Simulation summary

[r2SCAN+rVV10] SrSeS (Ima2): theoretical density = 4.32 g/cm3, E_hull (compound itself excluded from the hull) = 53 meV/atom, cohesive energy of the solid = 4.18 eV per atom
[r2SCAN] BaCuFeSe3 (C2221): magnetization M = 0.00 Bohr magnetons per atom